Simulation summary

With r2SCAN meta-GGA, we obtain for Cs2 H1 K1 Te1 (space group P4/mmm, #123) (remark: doubtful: it includes the strain energy of another functional's geometry) an alloy formation enthalpy from the Pm-3m parent compounds K3TeH and Cs3TeH of 34.99 meV/atom. Calculations on Ti substituting for Hf in HfTe2 (space group Fd-3m) (1 in 16) with DFT (PBE) yield a computed occupied-unoccupied gap of 0.000 eV.